DFT results

[optB88-vdW+U] AgCuGa2SSeTe2 (P1) (remark: doubtful: it includes the strain energy of another functional's geometry): ΔE_mix vs. C2 AgCuGa2Se2Te2 and C2 AgCuGa2S2Te2 = -1.007 meV per atom